DFT results

crystal	symmetry	case	theory	remark	result
wurtzite GaN	P63mc, no. 186	B_{N}	HSE06	-	distance from the B atom to its nearest neighbour, N (charge +4) 1.49 Å; displacement of the B atom from the lattice site (charge +4) 3.06 Å; distance from the B atom to its nearest neighbour, Ga (charge 0) 2.02 Å; displacement of the B atom from the lattice site (charge 0) 0.06 Å; distance from the B atom to its nearest neighbour, Ga (charge -1) 1.97 Å; displacement of the B atom from the lattice site (charge -1) 0.05 Å
α-cristobalite SiO2 (101) with a trimethylsiloxy grafting density of 2.4 nm⁻² and a surface OH density of 2.4 nm⁻²	-	C atom (in a molecule with no bond to the surface; bonded to 2 H, O and C) of intact adsorbed EtOH, coverage 0.61 per nm²	r²SCAN ΔSCF on r²SCAN+rVV10 geometries	its lab check passed, but had no case like this; one of several forms of this termination	core-level C 1s binding energy (from the vacuum level of the adsorbate-free surface, calibrated to one measured line) 291.24 eV
cyclo[CH(SiI2)CHCHCHCH] adsorbate on tetragonal MoSi2(112) with Si termination	-	-	RPBE//rev-vdW-DF2	the same calculation in rev-vdW-DF2 missed its lab check; the surface itself rearranges	formation energy (against HI(g), SiH4(g), CH4(g) and H2(g)) 4.68 eV
bare W(110)	-	reaction MoCl5 → MoCl4* + Cl* at a full inhibitor layer of (dimethylamino)trimethylsilane (bound by SiMe3(NMe2) → SiC5H14N* + ½ H2; 2.0 per nm²), 1.48 nm² cell, gas at 10 Pa	transition-state theory on optB88-vdW//r²SCAN+rVV10	not checked against measurements; from a constrained structure, not a true saddle; the inhibitors move aside, over an unknown barrier; the product can fall back, so it assumes a further step that takes 1 s; with estimated vibrations	log10 of the net rate per site in s⁻¹, ignoring competing reactions (250 °C) -1.8; log10 of the net rate per site in s⁻¹, ignoring competing reactions (400 °C) -1.2; log10 of the net rate per site in s⁻¹, ignoring competing reactions (550 °C) -0.8
the aqueous oxidation of the Si-Ge bond of SiH(OH)2-GeH3 (a cluster model of SiGe) by H2O2	-	3 further explicit waters, etchant at 1 mol/L, multistep oxidation	PBE0-D3(BJ)/SMD//B3LYP-D4	this method missed its lab check	Gibbs energy of the reactant complex relative to the separated reactants (25 °C) 18.1 kJ/mol; Gibbs energy of the first intermediate relative to the separated reactants (adduct, 25 °C) 74.7 kJ/mol; Gibbs energy of the second intermediate relative to the separated reactants (adduct, 25 °C) 52.3 kJ/mol; Gibbs energy of the third transition state relative to the separated reactants (Ge-O forms, Si-Ge breaks, O-O breaks and H transfer, 25 °C) 75.8 kJ/mol; Gibbs energy of the product complex relative to the separated reactants (25 °C) -445.5 kJ/mol
CHOH(ads) → COH(ads) + H(ads) on the Pt(111) surface	-	-	RPBE//rev-vdW-DF2	not checked against measurements	reaction energy (each species adsorbed separately) -0.52 eV
Mo(Ti) Σ3 (112)/[1-10] symmetric tilt grain boundary, bcc Mo host with Ti at the boundary	-	one solute atom per 0.73 nm²	PBEsol	only its sign in r2SCAN was checked against measurements	Rice-Wang change in the work of separation per solute atom (negative if embrittling) (solute at its most stable site on either fracture surface) -0.21 eV
a-GaZnO (Ga:Zn = 2:1)	-	Ga atom (neighbours O at 1.83, 1.84, 1.86 and 1.92 Å; nearest metal Zn at 2.95 Å; 2.43 Å from the defect) at interstitial H (charge +1; as a hydroxyl; nearest metals Ga at 2.4 Å, Zn at 2.5 Å, Ga at 2.7 Å, Ga at 2.8 Å and Zn at 2.8 Å)	HSE06 on r²SCAN geometries	such values missed their lab check; a learned potential made the glass; the sign means little, as η is near 1	quadrupole coupling C_Q of ⁷¹Ga -20.5 MHz; field-gradient asymmetry η 0.98
Pca2₁ ZrO2 with 6.25% Al on cation sites, compensated by vacancies on 1.56% of O sites	-	stress-free, one quasi-random Zr30Al2O63 cell, single domain, axis 1 the long one and 3 along the polarization as counted from fluorite	LDA	not checked against measurements	piezoelectric constant d31 -3.4 pm/V; piezoelectric constant d32 -5.1 pm/V; piezoelectric constant d15 -7.8 pm/V; piezoelectric constant d24 16.9 pm/V
a-InZnO (In:Zn = 1:2)	-	Zn atom (neighbours O at 1.91, 1.93 and 2.05 Å; nearest metal Zn at 2.93 Å; 1.86 Å from the defect) at an O vacancy (charge +1; the missing O was bonded to 1 In and 2 Zn; nearest metals Zn at 1.9 Å, Zn at 1.9 Å, In at 2.1 Å, Zn at 3.3 Å and Zn at 3.4 Å)	LAK on r²SCAN geometries	a learned potential made the glass; this form is never the stable one in HSE06	net s spin on the atom (in its PAW sphere) 0.023 electrons; net p spin on the atom (in its PAW sphere) 0.038 electrons; net d spin on the atom (in its PAW sphere) 0.012 electrons
InAl7N8	Cm	Fe on Al's site, an ordered alloy, on the 2a site with 4 N neighbours at a mean 1.91 Å	HSE06	this method missed its lab check on levels	emission width at 300 K (hole capture at charge -1) 0.58 eV
amorphous InGaZnO4 with a low mass density of 4.75 g cm⁻³	-	O atom (neighbours In at 2.07 Å (which has 5 O), In at 2.15 Å (6 O), In at 2.17 Å (4 O), In at 2.27 Å (6 O); 2.79 Å from the defect) at an O vacancy (charge +1; the missing O was bonded to 3 In; nearest metals In at 2.0 Å, In at 2.2 Å, In at 2.3 Å, Ga at 3.3 Å and Ga at 3.7 Å)	HSE06 on r²SCAN geometries	a learned potential made the glass; this form is never the stable one in HSE06	net s spin on the atom (in its PAW sphere) 0.010 electrons; net p spin on the atom (in its PAW sphere) 0.079 electrons
CH3N(C)CH2CNCH* + O* → CH3N(C)CH2CNC* + OH* step on the (111) surface of Ni	-	-	rev-vdW-DF2	not checked against measurements	reaction energy (each species adsorbed separately) 0.00 eV
gas-phase reaction HfCl4 + Si(OCH3)(OSiH3)3 → Hf(OSi(OSiH3)3)Cl3 + CH3Cl	-	second reactant: a molecular model of a methoxy group; surface modeled: silica	ωB97X-D3(BJ)	-	Hf-Cl distance (reacting bond in the first reactant) 2.31 Å; Hf-Cl Mayer bond order (reacting bond in the first reactant) 1.17; Hirshfeld charge on the Hf in the first reactant 0.66 e; C-O distance (reacting bond in the second reactant) 1.42 Å; C-O Mayer bond order (reacting bond in the second reactant) 0.87; Hirshfeld charge on the C in the second reactant -0.02 e
alpha-Al2O3	-	nearest-neighbor C_{Al}–F_{O} pair, charge 0, C1 symmetry	PBEsol at r²SCAN's lattice	-	mean distance from C to 3 O neighbours (for the defect's C) 1.495 Å; mean distance from F to 2 Al neighbours (for the defect's F) 1.863 Å
TiCp(NH)Cl adsorbed on N/Ti-terminated TiN(100)	-	-	optB88-vdW//rev-vdW-DF2	the same calculation in rev-vdW-DF2 missed its lab check	formation energy (against Ti(s), CH4(g), HCl(g), NH3(g) and H2(g)) 0.67 eV
amorphous WO3 with 4.1 × 10¹⁴ OH/cm² (model of W native oxide)	-	reaction Hf(MeCp)2Me(OMe) → Hf(MeCp)2(OMe)* + Me* (Hf(MeCp)2Me(OMe) = methoxo(methyl)bis(methylcyclopentadienyl)hafnium), 1.46 nm² cell, gas at 10 Pa	transition-state theory on r²SCAN+rVV10	this method missed its lab check on sticking probabilities; a lower path may exist; one patch of a glass that a learned potential made; with estimated vibrations	log10 of the prefactor of the reaction from the adsorbed state in s⁻¹ (250 °C) 13.1; log10 of the rate constant of the reaction from the adsorbed state in s⁻¹ (250 °C) -0.2
2H-WS2	P63/mmc	Ga on W's site	DD-RSH-CAM	-	distance from the Ga atom to its nearest neighbour, S (charge 0) 2.43 Å; displacement of the Ga atom from the lattice site (charge 0) 0.05 Å; distance from the Ga atom to its nearest neighbour, S (charge -1) 2.41 Å; displacement of the Ga atom from the lattice site (charge -1) 0.03 Å; distance from the Ga atom to its nearest neighbour, S (charge -2) 2.41 Å; displacement of the Ga atom from the lattice site (charge -2) 0.04 Å
4H-SiC	P63mc, no. 186	nearest-neighbor Cl_{C}–V_{C} pair, on the hexagonal site of C and the hexagonal site of C, net spin 1 μB at charge 0 and 0 μB at charge -1	HISS	such values missed their lab check	vertical photoionization energy (electron release from charge -1) 1.09 eV; vertical emission energy if radiative (hole capture at charge -1) 2.59 eV
F-doped silicon oxide (SiOF) with 7 at.% F (amorphous Si36F8O68 model)	-	reaction Si-F + H2O → Si-OH + HF of one molecule with one Si-F bond, at one 1.58 Å bond picked as typical, with the attacked Si bonded to F at 1.58, O at 1.60, O at 1.60 and O at 1.63 Å, and the leaving F to 1 Si	PBE0-D3(BJ) on r²SCAN+rVV10 geometries	the same calculation in r2SCAN+rVV10 missed its lab check on reaction energies; the glass is a bond-switching model	reaction energy (from the free gas and the empty glass, with the by-product removed to the gas, negative if favourable) 0.28 eV
antipolar orthorhombic (Pbca) Hf0.5Zr0.5O2 with Si on 6.25% of the cation sites	-	stress-free, one quasi-random Hf15Zr15Si2O64 cell	r2SCAN	not checked against measurements	energy relative to the polar Pca21 phase 25.3 meV per formula unit
homogeneous gas reaction MoO2F2 + SiH4 → MoH(O)(SiH3O)F2 (addition route)	-	-	ωB97X-D3(BJ)	-	activation entropy at 298 K and 1 bar (from separated reactants, singlet path) -142.9 J/(mol K); zero-point contribution to the activation enthalpy (from separated reactants, singlet path) 8.2 kJ/mol
polar orthorhombic (Pca21) ZrO2 with Ti on 6.25% of the cation sites	-	(001) film at +2% biaxial strain, one quasi-random Zr30Ti2O64 cell	r²SCAN+rVV10	-	effective coordination number of Ti 5.3; mean bond length of Ti 1.975 Å; effective coordination number of Zr 6.5; mean bond length of Zr 2.148 Å; effective coordination number of O 3.2; mean bond length of O 2.135 Å
Rh(C2H5)F5* + H* -> RhF5* + C2H6* on Al/Rh-terminated RhAl (110)	-	-	harmonic transition-state theory on RPBE//rev-vdW-DF2	the program warned about an electronic state; only an estimate, as no saddle converged; a reactant or product has no intact minimum	log10 of the backward rate constant in s⁻¹ (300 °C, per site at unit coverages) -19.3
Sn_4 cluster on monolayer MoS2	-	lowest form found, unreacted with the surface	HSE06+D3(BJ)//r²SCAN+rVV10	the same calculation in r2SCAN+rVV10 missed its lab check	binding energy per atom against isolated adatoms (positive if bound) 1.31 eV; binding energy per atom against free atoms (positive if bound) 2.67 eV; energy to split into adsorbed clusters of 2 and 2 atoms 2.04 eV
gamma-InSe	-	Mo_{i}	r²SCAN+rVV10 with HSE06 band edges	a lower state may be missing; less sure for a partly filled d or f shell; a charge may not be stable; an unsure finite-size correction	transition level above valence band (+3/+2) 0.29 eV; transition level below conduction band (+3/+2) 0.86 eV
lone Ru adatom on two epitaxial Co monolayers strained to the in-plane lattice of the underlying Cu(100)	-	-	transition-state theory on PBEsol	not checked against measurements; the added element's arrangement is assumed; the prefactor is assumed, and may be tenfold off	rate per path of exchange with a surface atom (25 °C) 0.013 s⁻¹; rate per path of exchange with a surface atom (100 °C) 10 s⁻¹; rate per path of exchange with a surface atom (250 °C) 20000 s⁻¹; rate per path of exchange with a surface atom (400 °C) 1.3e+06 s⁻¹
A15 Mo3Os	Pm-3n	r2SCAN structure	r²SCAN+SOC + Boltzmann transport with a constant relaxation time	the same calculation in r2SCAN missed its lab check on Hall coefficients for a constant mean free path; the mean Hall coefficient's sign depends on the scattering that is assumed	ordinary weak-field Hall coefficient at 295 K (negative if electron-like) -0.260 ×10⁻¹⁰ m³/C
interstitial Mo in organosilicate glass (SiCOH) with CH2 making up a quarter of the inter-silicon bridges	-	charge 0, mean over cells' lowest sites	HSE06 on r²SCAN geometries	not checked against measurements; the glass is a bond-switching model	solution energy (against a free Mo atom) -0.59 eV
amorphous mixed oxide of indium, gallium and zinc in the atomic proportions 5:1:6	-	In atom (bonded to 5 O; 3.72 Å from the defect) at an O vacancy holding one H (charge +1; as H on metal; the missing O was bonded to 1 In, 1 Ga and 2 Zn; nearest metals Ga at 1.8 Å, Zn at 2.0 Å, In at 2.1 Å, Zn at 2.7 Å and Zn at 3.0 Å)	r2SCAN	not checked against measurements; a learned potential made the glass; without the cell's charged background, about 0.2 eV higher per unit of positive charge; with the core hole its sign may differ	initial-state In 1s binding-energy shift (relative to its element's mean in the defect-free film) 0.14 eV; initial-state In 1s binding-energy shift (relative to the same atom without the defect) 0.17 eV
tetragonal P42/nmc HfO2 with Be substituting 3.12% of the cation sites and charge-compensating vacancies on 1.56% of the O sites	-	clamped to the polar phase's (001) plane at -2% biaxial strain, in its own lowest orientation, one quasi-random Hf31BeO63 cell	r²SCAN+rVV10	the tetragonal cell is distorted, and is tetragonal only on average	mean Bader charge of Be 1.77 e; mean Bader charge of Hf 2.73 e; mean Bader charge of O -1.37 e
Cr(PF3)2⁻ formation through loss of neutral PF3 in DEA to gaseous Cr(PF3)3	-	-	ωB97M-V//ωB97X-D3(BJ)	not checked against measurements; a ground state's spin is unsure	thermochemical threshold energy at 0 K -0.38 eV